Simulation summary

WC run on Ba2La2Zr3TiN10 in I4mm (remark: doubtful: it includes the strain energy of another functional's geometry) finished: mixing energy relative to BaLaTi2N5 and BaLaZr2N5 in the P4/mmm structure = 2.703 meV per atom